First-principles data

crystal & space group & case & theory & remark & result \\
\hline
orthorhombic ordered K$_{0.2}$Na$_{0.8}$I & Immm & - & DD-RSH-CAM & - & calculated widest gap near the Fermi level 5.999 eV; calculated gap between filled and empty levels 5.999 eV \\
monoclinic HgZn$_{2}$Se$_{3}$ & Cc & (010) surface, 18.5 Å thick & HSE06 & - & electron affinity 4.37 eV \\
monoclinic Ag$_{10}$AlCd & C2/m & - & WC & doubtful: it includes the strain energy of another functional's geometry & energy of formation -0.06 eV/atom \\
orthorhombic ZrTiPt$_{2}$Si$_{2}$ & Pmc2$_{1}$ & Cu substituting for Pt (CuPt) (next to 2 Pt, 4 Si, 4 Ti and 2 Zr), 1 of 8 replaced & HSE06 & - & density of states within about 0.4 eV of the Fermi level 0.276 states/eV per atom \\
monoclinic Cs$_{2}$RbCr$_{3}$Se$_{6}$ & Cm & - & r2SCAN & - & calculated band gap 1.33 eV \\
monoclinic Cd$_{4}$Sn$_{3}$GeAs$_{8}$ & C2 & - & vdW-DF-cx & doubtful: it includes the strain energy of another functional's geometry & energy of mixing from CdSnAs2 and CdGeAs2 in the I-42d structure 3.647 meV/atom \\
SnZnTe$_{2}$ & - & neutral vacant Te site (VTe) (next to 3 Sn) in a sheet, calculated in a cell of 36 atoms & PBEsol & doubtful & electron affinity 4.90 eV \\
monoclinic PbBi$_{2}$Te$_{3}$Se & Pm & - & r2SCAN+rVV10 & - & mean distance from Te to its 3 nearest neighbours 3.137 Å; mean distance from Se to its 3 nearest neighbours 2.988 Å \\
full-Heusler HfNi$_{2}$Sn & Fm-3m & (110) surface, 6.6 Å thick & HSE06 & - & density of states within about 0.2 eV of the Fermi level 0.491 states/eV per atom \\
ZrTa4 & I4/m & - & r2SCAN & - & lattice constant a 7.548 Å; lattice constant c 3.332 Å \\
trigonal zinc indium selenide & P3m1 & - & rVV10 & - & energy of formation -0.49 eV/atom \\
tetragonal BaZnS$_{2}$ & P4$_{2}$/m & - & MACE-MPA-0 (machine-learned potential) & - & elastic constant C44 11.83 GPa; highest zone-centre vibration of the computed cell 264.6 cm⁻¹; Poisson's ratio (Hill average) 0.302; longitudinal speed of sound in a polycrystal 3.392 km/s; transverse speed of sound in a polycrystal 1.806 km/s; elastic Debye temperature 186.7 K \\